Computed values

Task: estimate the HSE06 result for the GaAs/Ge(001) heterojunction with B replacing an interfacial Ge atom (1.55×10¹⁴ cm⁻²).
Answer: segregation energy (from the interior of Ge) -0.05 eV

Q: What does HSE06 give for P in place of As at the interface of AlAs on GaAs(001) (1.56×10¹⁴ per cm²)?
A: The segregation energy (from the interior of GaAs) is -0.11 eV, the segregation energy (from the interior of AlAs) is 0.00 eV, the partition energy (inside AlAs less inside GaAs) is -0.11 eV and the shift of the band offsets (AlAs less GaAs) is 0.00 eV.

Task: estimate the r2SCAN result for interfacial Sb-site P in the InAs/GaSb(001) heterostructure (0.66×10¹⁴ cm⁻²).
Answer: segregation energy (from the interior of GaSb) -0.12 eV and shift of the band offsets (InAs less GaSb) 0.01 eV

Task: estimate the HSE06 result for substitutional Pb on Ge or Si sites at the Si0.5Ge0.5/Si(001) interface (1.69×10¹⁴ cm⁻²) (remark: the alloy is an ordered stand-in).
Answer: segregation energy (from the interior of Si) -0.05 eV, segregation energy (from the interior of Si0.5Ge0.5) -0.01 eV, partition energy (inside Si0.5Ge0.5 less inside Si) -0.04 eV and shift of the band offsets (Si0.5Ge0.5 less Si) -0.01 eV

Q: What does r2SCAN give for Na as an interstitial at the interface of Si0.5Ge0.5 on Si(111) (1.95×10¹⁴ per cm²) (remark: the alloy is an ordered stand-in)?
A: The segregation energy (from the interior of Si) is -0.24 eV, the segregation energy (from the interior of Si0.5Ge0.5) is -0.02 eV and the partition energy (inside Si0.5Ge0.5 less inside Si) is -0.22 eV.

Q: What does r2SCAN give for substitutional Al on the Si site at the Ti5Si3(10-11)/Si(001) interface (1.69×10¹⁴ cm⁻²) (remark: another sort of site lies lower; a nearly equal site gives another shift; the contact is strongly strained; the reference site may not be converged; an idealized interface; this method failed its lab check)?
A: The segregation energy (from the interior of Si) is -1.30 eV, the segregation energy (from the interior of Ti5Si3) is -1.72 eV and the partition energy (inside Ti5Si3 less inside Si) is 0.42 eV.

Task: estimate the r2SCAN result for Se in place of Ge or Si at the interface of Ge on Si0.25Ge0.75(001) (1.59×10¹⁴ per cm²) (remark: the alloy is an ordered stand-in).
Answer: segregation energy (from the interior of Si0.25Ge0.75) -0.06 eV, segregation energy (from the interior of Ge) -0.11 eV and partition energy (inside Ge less inside Si0.25Ge0.75) 0.05 eV

Q: What does r2SCAN give for Ge_Si at the graded SiO2/Si(001) interface (0.42×10¹⁴ cm⁻²) (remark: an idealized interface; this method failed its lab check)?
A: The segregation energy (from the interior of Si) is -0.07 eV and the potential step from the dopant (rise of SiO2's bands against Si's) is -0.01 eV.